Relaxed structures from a DFT study of a Ga vacancy near the interface of SiO2 on GaN(1-100)

They can include metastable forms and reference structures, such as a clean host or a free molecule. Learned potentials proposed many of the starting structures, and made any amorphous part.

A periodic cell (Ga159H8N160O140Si70, charge +1), relaxed in HSE06:
537
Lattice="12.7344 10.3688 0 -12.7344 10.3688 0 -0.7418 0.9081 25.2844" pbc="T T T"
Ga -2.253 13.151 0.287
Ga 1.838 13.296 0.343
N -1.833 4.713 0.438
N -1.871 15.038 0.364
N -2.108 9.834 0.52
N 1.691 10.011 0.457
Ga -1.809 2.746 0.606
N 4.558 4.861 0.627
Ga -1.811 7.998 0.644
Ga 1.38 8.141 0.586
N -11.276 10.044 0.606
N 1.426 15.136 0.593
N 4.592 15.22 0.639
Ga -1.796 18.308 0.65
Ga 1.397 18.43 0.598
Ga 1.39 2.83 0.694
N -5.012 4.624 0.706
N 1.381 4.782 0.681
Ga -4.973 8.047 0.693
Ga 7.732 8.037 0.685
N 10.871 9.887 0.658
N -5.033 14.988 0.692
Ga -8.173 8.081 0.798
Ga 4.533 8.09 0.791
N -8.13 10.032 0.822
N 4.664 10.043 0.785
Ga -8.176 13.281 0.814
Ga 4.715 13.268 0.83
N -5.07 10.018 0.879
N 7.726 10 0.898
Ga -5.085 13.076 0.967
Ga 7.779 13.086 0.956
Ga -0.256 15.76 1.431
Ga -0.208 0.257 1.504
Ga -0.256 5.483 1.479
N -0.165 12.258 1.468
Ga -3.428 15.754 1.542
N -0.216 2.201 1.592
Ga -3.386 5.38 1.554
Ga 2.954 5.518 1.595
Ga 6.147 5.454 1.645
N -3.396 7.31 1.647
N -0.189 7.461 1.622
Ga 2.988 10.641 1.639
N -0.159 11.157 1.621
N 3.024 12.632 1.646
Ga 3.004 15.888 1.599
N -3.388 17.687 1.619
N -0.18 17.705 1.579
Ga -6.536 5.457 1.657
N -6.57 7.394 1.684
N 2.914 7.445 1.675
N 6.156 7.392 1.677
Ga -3.374 10.556 1.684
Ga 9.365 10.59 1.725
Ga -9.756 10.67 1.693
N -3.351 12.535 1.706
N 9.433 12.531 1.741
N -9.771 12.62 1.69
N 2.922 17.81 1.672
Ga -6.601 10.638 1.829
Ga 6.168 10.635 1.82
N -6.666 12.582 1.851
N 6.17 12.576 1.855
N -0.226 15.155 3.329
Ga -0.221 2.843 3.423
N -3.382 4.779 3.43
N -0.229 4.813 3.357
N 2.969 4.826 3.437
N -3.383 15.146 3.406
N 2.97 15.186 3.421
Ga -0.199 18.38 3.413
N -0.202 20.339 3.374
Ga -3.353 2.828 3.534
Ga 2.964 2.869 3.51
Ga -9.783 8.048 3.502
Ga -6.565 8.013 3.523
Ga -3.377 7.979 3.463
Ga -0.205 7.986 3.465
Ga 2.937 8.042 3.49
Ga 6.151 8.011 3.518
Ga 9.345 7.986 3.461
N -3.311 9.947 3.519
N 9.351 9.937 3.527
N -9.761 9.998 3.5
N 2.899 10.012 3.483
Ga -3.358 13.194 3.504
Ga 2.972 13.231 3.479
N -6.585 15.183 3.486
N 6.16 15.181 3.494
N -6.563 9.963 3.608
N 6.129 9.961 3.601
Ga -6.591 13.232 3.619
Ga 6.165 13.23 3.622
Ga -0.215 13.324 3.765
Ga 1.355 5.434 4.35
Ga -1.818 15.819 4.347
Ga 1.386 15.833 4.344
N -1.764 2.187 4.42
N 1.357 2.217 4.385
Ga -4.956 5.433 4.397
Ga -1.789 5.419 4.36
Ga 4.542 5.457 4.401
N -8.191 7.396 4.419
N -4.965 7.379 4.425
N -1.779 7.383 4.415
N 1.361 7.401 4.433
N 4.534 7.404 4.422
N 7.762 7.373 4.412
Ga -1.656 10.515 4.406
Ga 1.247 10.547 4.396
Ga -11.378 10.63 4.374
Ga -4.926 10.599 4.446
Ga 4.507 10.621 4.446
Ga 10.966 10.599 4.383
N -1.772 12.517 4.413
N 1.367 12.545 4.38
N -4.944 12.564 4.434
N 4.526 12.581 4.44
Ga -4.976 15.799 4.387
Ga 4.561 15.822 4.4
N -1.775 17.747 4.379
N 1.36 17.761 4.406
Ga -8.181 10.627 4.459
Ga 7.76 10.602 4.451
N -8.198 12.581 4.463
N 7.781 12.56 4.457
Ga -1.79 2.833 6.246
Ga 1.364 2.842 6.226
N -4.971 4.79 6.235
N -1.796 4.791 6.21
N 1.366 4.8 6.198
N 4.56 4.803 6.236
N -11.365 9.979 6.211
N 10.954 9.966 6.221
N -1.794 15.143 6.181
N -4.97 15.157 6.223
N 1.365 15.15 6.175
N 4.559 15.168 6.231
Ga -1.776 18.386 6.234
Ga -8.185 8.023 6.266
Ga -4.974 8.013 6.263
Ga -1.779 8.005 6.268
Ga 1.375 8.016 6.28
Ga 4.547 8.022 6.267
Ga 7.759 8.013 6.255
N -8.186 9.972 6.27
N -4.97 9.967 6.269
N -1.784 9.959 6.265
N 1.375 9.972 6.252
N 4.543 9.975 6.263
N 7.76 9.964 6.27
Ga -8.184 13.218 6.279
Ga -4.971 13.203 6.266
Ga -1.814 13.186 6.281
Ga 1.39 13.193 6.264
Ga 4.56 13.214 6.267
Ga 7.773 13.205 6.279
Ga 1.372 18.397 6.253
Ga 2.955 5.435 7.146
N -9.783 12.569 7.149
Ga -0.215 15.795 7.143
Ga 2.958 15.804 7.138
N -3.365 17.74 7.147
N -0.212 2.196 7.16
Ga -3.378 5.421 7.165
Ga -0.215 5.425 7.16
N -6.587 7.381 7.166
N -3.373 7.373 7.168
N -0.196 7.378 7.221
N 2.96 7.387 7.21
N 6.151 7.381 7.162
Ga -9.783 10.614 7.162
Ga -6.581 10.609 7.159
Ga -3.379 10.598 7.173
Ga -0.204 10.593 7.191
Ga 2.961 10.603 7.178
Ga 6.151 10.608 7.157
Ga 9.364 10.607 7.156
N -6.57 12.568 7.158
N -3.389 12.557 7.188
N -0.211 12.557 7.155
N 2.967 12.561 7.154
N 6.162 12.567 7.158
N 9.36 12.563 7.186
Ga -6.57 15.8 7.151
Ga -3.38 15.791 7.152
Ga 6.167 15.799 7.154
N -0.198 17.744 7.193
N 2.952 17.754 7.194
Ga -0.204 20.979 7.159
Ga -0.222 2.835 8.989
N -3.38 4.783 9.002
N -0.219 4.792 8.998
N 2.956 4.795 8.974
Ga -6.591 8.015 9.009
Ga -3.365 8.013 9.002
Ga 6.145 8.015 9.005
N -9.778 9.969 8.986
N -6.588 9.966 8.979
N -3.383 9.97 9
N -0.202 9.962 9.014
N 2.961 9.969 9.002
N 6.146 9.966 8.977
N 9.355 9.97 8.983
Ga -9.774 13.205 8.974
Ga -6.569 13.209 8.992
Ga -3.396 13.202 9.033
Ga -0.221 13.202 8.994
Ga 2.969 13.204 8.983
Ga 6.168 13.208 8.993
Ga 9.346 13.201 9.027
N -6.562 15.162 8.987
N -3.378 15.151 8.988
N -0.219 15.158 8.979
N 2.955 15.162 8.964
N 6.17 15.161 8.988
Ga -3.362 18.384 8.985
N -0.203 20.331 8.985
Ga -0.178 8.012 9.078
Ga 2.961 8.022 9.07
Ga -0.178 18.384 9.055
Ga 2.957 18.394 9.057
N -1.799 2.198 9.942
N 1.371 2.176 9.862
Ga -4.967 5.403 9.94
Ga 4.561 5.439 9.877
Ga 1.372 5.453 9.917
N -4.973 7.357 9.864
N 7.768 7.357 9.854
Ga -11.354 10.579 9.935
Ga -8.183 10.592 9.906
Ga -5 10.621 9.881
Ga -1.791 10.604 9.923
Ga 4.558 10.59 9.915
Ga 7.739 10.622 9.871
Ga 10.948 10.607 9.907
N 1.373 12.544 9.86
N -8.167 12.553 9.863
N -1.8 12.567 9.938
N 4.572 12.552 9.869
N 7.741 12.578 9.949
Ga -4.965 15.774 9.934
Ga -1.803 15.78 9.947
Ga 1.372 15.822 9.905
Ga 4.56 15.808 9.876
N -1.779 17.733 9.943
Ga -1.805 5.41 9.96
N -8.186 7.389 9.976
N -1.782 7.365 9.96
N 4.556 7.389 9.981
Ga 1.385 10.576 9.952
N -4.996 12.578 9.951
N 1.405 7.398 10.088
N 1.401 17.766 10.071
Ga 1.377 2.868 11.642
Ga 7.775 8.032 11.642
Ga 1.379 13.236 11.642
N 1.362 4.831 11.722
N 4.563 4.8 11.676
Ga -4.963 8.031 11.651
N 10.951 9.95 11.718
N -8.202 9.955 11.722
N -5.014 9.976 11.675
N -1.787 9.95 11.733
N 4.537 9.955 11.73
N 7.723 9.976 11.666
Ga -8.181 13.212 11.666
Ga 4.559 13.211 11.672
N 1.362 15.198 11.709
N 4.561 15.168 11.674
Ga -1.791 2.845 11.782
N -4.949 4.772 11.795
N -1.829 4.793 11.809
Ga -8.16 8.021 11.846
Ga -1.777 8.001 11.786
N -11.348 9.928 11.753
N 1.388 9.929 11.771
Ga -5.022 13.2 11.817
Ga -1.793 13.214 11.781
Ga 7.714 13.199 11.816
N -4.945 15.142 11.79
N -1.826 15.162 11.794
Ga -1.774 18.372 11.769
Ga 4.579 8.021 11.851
Ga 1.415 8.009 12.031
Ga 1.413 18.379 12.015
N -9.784 12.593 12.515
N 2.953 12.591 12.516
N -0.162 2.142 12.611
N -6.487 7.329 12.608
N 6.255 7.328 12.605
Ga -3.411 10.578 12.599
Ga 9.328 10.578 12.587
N -3.397 12.513 12.638
N -0.163 12.513 12.61
N 9.339 12.51 12.637
Ga -6.586 15.742 12.649
N -3.411 17.788 12.639
Ga 2.987 5.408 12.658
N -3.417 7.417 12.651
Ga -6.603 10.542 12.666
Ga -0.202 10.543 12.701
Ga 6.139 10.541 12.668
Ga -9.773 10.613 12.714
Ga 2.966 10.611 12.725
N -6.644 12.504 12.719
N 6.095 12.504 12.726
Ga -0.212 15.736 12.743
Ga 6.146 15.742 12.652
Ga 2.984 15.775 12.652
Ga -0.201 20.911 12.689
Ga -3.396 5.436 12.815
Ga -0.213 5.364 12.758
Ga -3.39 15.809 12.804
N -0.242 7.319 12.914
N -0.241 17.688 12.899
N 3.106 7.365 13.108
N 3.1 17.731 13.099
H -3.367 12.786 13.62
H 9.365 12.779 13.621
O 2.882 14.809 14.148
Si 0.04 2.751 14.245
O 2.883 4.441 14.154
O -6.644 9.529 14.183
O 6.104 9.527 14.183
O -3.578 9.768 14.19
O 9.162 9.768 14.179
H -9.849 10.274 14.194
H 2.898 10.276 14.207
Si 0.039 13.132 14.241
Si -9.84 13.226 14.159
Si 2.894 13.225 14.16
O -0.178 14.711 14.241
O -6.747 14.769 14.172
O 5.984 14.771 14.177
Si -3.514 18.545 14.247
O -0.193 4.328 14.252
Si -6.365 7.961 14.254
Si 6.379 7.958 14.252
Si -3.521 8.176 14.258
O -0.232 9.61 14.271
Si -6.981 13.201 14.325
Si 5.757 13.203 14.333
O -0.221 19.975 14.257
Si -0.588 8.073 14.521
Si -0.582 18.441 14.507
O -3.302 5.029 14.59
O -3.262 15.411 14.578
O 1.511 2.293 14.778
O -8.464 12.715 14.811
O 1.507 12.662 14.773
O 4.272 12.717 14.814
O -7.527 7.072 14.938
O 5.218 7.067 14.937
Si 3.644 7.477 14.893
O -4.91 7.598 14.888
O 7.836 7.593 14.881
O -2.133 7.749 14.936
Si 3.631 17.843 14.883
O -2.126 18.121 14.926
O -1.091 12.314 15.049
O -1.071 1.905 15.052
O -6.076 12.519 15.437
O 6.664 12.528 15.449
O -9.053 8.908 15.675
O 3.711 8.91 15.688
O 2.857 6.448 15.849
O 0.158 7.386 15.765
O 2.851 16.809 15.84
O 0.163 17.754 15.753
Si -3.38 15.096 16.149
Si -3.39 4.7 16.16
O -4.839 14.514 16.478
O 7.882 14.514 16.536
Si -1.379 2.281 16.589
O -2.384 3.506 16.562
Si -1.366 12.692 16.592
O -2.348 13.94 16.601
Si -5.459 13.082 16.813
Si 7.255 13.078 16.844
O -4.468 11.871 17.115
O -3.091 5.849 17.249
O 8.231 11.857 17.166
O 0.04 13.119 17.246
O -3.155 16.267 17.238
O 0.005 2.728 17.273
Si -8.846 9.16 17.28
Si 3.904 9.163 17.296
Si 0.097 7.591 17.384
O -1.946 11.428 17.405
O 10.764 11.389 17.398
Si 0.094 17.949 17.372
Si 2.785 6.416 17.481
Si 2.783 16.781 17.471
O 0.408 9.164 17.584
O -9.95 10.287 17.643
O 2.8 10.295 17.643
O 0.395 19.522 17.588
O 1.244 6.587 17.934
O 1.242 16.95 17.925
O -9.112 7.708 17.959
O 3.624 7.711 17.967
O -7.459 9.63 17.992
O 5.283 9.624 18.031
O -6.408 13.342 18.075
O 6.279 13.319 18.089
O 3.419 5.102 18.165
O -1.253 7.296 18.195
Si -3.369 11.446 18.175
Si 9.361 11.456 18.202
O 3.418 15.469 18.16
O -1.258 17.646 18.177
Si -11.299 9.984 18.483
Si 1.446 10.002 18.478
Si -2.613 6.538 18.621
Si -2.63 16.919 18.611
O -3.711 10.011 18.74
Si 0.43 2.505 18.812
O 9.034 10.043 18.828
Si 0.434 12.892 18.794
O 0.819 11.356 19.037
O 1.651 3.458 19.105
O -3.812 7.502 19.1
O -11.928 11.333 19.058
O 1.638 13.852 19.129
O -3.79 17.9 19.149
Si 3.109 4.016 19.334
O -3.332 12.581 19.329
O 9.437 12.62 19.324
O -8.575 13.171 19.349
O 4.144 13.201 19.418
Si 3.096 14.412 19.353
Si -6.994 12.931 19.51
Si 5.725 12.934 19.545
Si 5.621 9.846 19.628
Si -7.103 9.855 19.584
O 1.84 9.044 19.69
O -0.796 13.317 19.728
O 1.842 19.382 19.684
O -0.766 2.938 19.785
Si -4.183 8.899 19.792
O -6.683 11.392 19.821
O -2.301 5.622 19.946
Si 8.556 8.916 19.856
O 6.012 11.392 19.872
O -2.317 15.967 19.91
O -5.794 8.986 20.016
O 6.945 8.998 20.069
Si -2.131 2.407 20.436
Si -2.131 12.745 20.404
O -8.416 9.58 20.514
O 4.316 9.531 20.554
O -6.37 13.786 20.744
O 3.15 4.638 20.817
O 3.3 7.195 20.839
Si 2.912 8.745 20.835
Si -9.809 8.801 20.84
O 6.391 13.795 20.754
O 3.109 15.082 20.815
O -1.798 11.261 20.91
O 10.884 11.296 20.988
O 3.324 17.632 20.951
O -3.299 9.094 21.148
O -4.579 15.679 21.147
O -4.567 5.338 21.17
O 5.476 5.829 21.23
O 9.431 9.102 21.228
O 5.478 16.195 21.233
Si -2.966 5.094 21.333
Si -2.98 15.43 21.288
O -2.641 3.512 21.488
Si 3.872 5.879 21.509
O -2.636 13.856 21.461
Si -6.057 15.154 21.534
Si 6.694 15.165 21.548
Si 3.883 16.272 21.536
Si -2.009 9.892 21.74
O -0.683 8.943 21.76
O -0.667 19.368 21.78
Si -2.016 20.287 21.802
O -10.663 9.19 22.149
O 2.056 9.031 22.162
O -2.385 5.765 22.724
O -2.41 16.123 22.684
Si 0.571 9.223 22.785
Si 0.591 19.677 22.789
O 3.472 5.823 23.09
O 0.367 10.825 23.058
O -12.424 10.886 23.132
O 3.495 16.166 23.122
O -2.236 10.409 23.241
O -6.036 15.056 23.164
O 6.702 15.067 23.175
O 10.542 10.404 23.33
O -4.603 11.096 23.669
O 2.738 11.34 23.665
O 8.246 11.067 23.831
O -10.117 11.316 23.849
O -7.328 11.139 23.876
O 5.483 11.127 23.864
O -4.481 16.991 23.943
O -4.448 6.619 23.965
Si -2.842 6.473 24.118
O -7.088 6.839 24.146
O 5.615 6.832 24.133
Si -2.877 16.85 24.055
O 0.512 8.393 24.166
Si -3.068 11.331 24.226
Si 1.195 11.592 24.18
O 0.811 13.185 24.231
Si -5.856 16.236 24.24
O 0.561 18.803 24.151
Si -5.819 5.87 24.257
Si 9.777 11.408 24.296
Si -11.652 11.685 24.269
O -2.659 12.923 24.266
O -2.602 2.597 24.39
O 0.765 2.873 24.384
Si 4.02 6.643 24.357
O -2.262 7.911 24.412
Si 4.06 17.005 24.37
O -2.278 18.274 24.381
O -9.257 8.103 24.532
O 3.472 8.12 24.52
H -5.672 8.749 24.465
H 7.048 8.739 24.458
Si -5.88 11.57 24.512
Si 6.9 11.57 24.544
Si -8.717 11.714 24.505
Si 4.073 11.707 24.455
O -8.644 13.305 24.565
O 4.085 13.307 24.556
O -5.697 13.143 24.683
O 6.993 13.139 24.678
H 0.668 6.041 25.005
H 0.678 16.503 24.959
